Zr<sub>3</sub>TiP<sub>2</sub>Se<sub>4</sub> in Pm by rVV10 → density of states within about 0.4 eV of the Fermi energy 0.389 states/eV per atom, Hill-averaged shear modulus G<sub>H</sub> 29.72 GPa, Young's modulus (Voigt–Reuss–Hill average) 74.70 GPa, max. Γ phonon freq. (computed cell) 360.4 cm⁻¹, energy relative to the composition-weighted average of Ti<sub>2</sub>PSe<sub>2</sub> and Zr<sub>2</sub>PSe<sub>2</sub> in their R-3m forms 13.67 meV atom⁻¹, Voigt-Reuss-Hill Poisson ratio ν<sub>VRH</sub> 0.257
Sc<sub>6</sub>CoNi<sub>3</sub>Zn<sub>2</sub> in I4mm, (001) in-plane biaxial strain of +1.6%, no out-of-plane cell relaxation by MACE-MPA-0 (machine-learned potential) → energy difference ΔE with respect to the unstrained lattice 5.447 meV atom⁻¹, average in-plane stress (tensile positive) 3.142 GPa
ScPdP in F-43m by PET-OMat-S (machine-learned potential) → E<sub>form</sub> -1.02 eV atom⁻¹
Ga<sub>2</sub>AlP<sub>2</sub>As in Cm by DFT-LDA (remark: doubtful) → average electron effective mass 0.35 m_e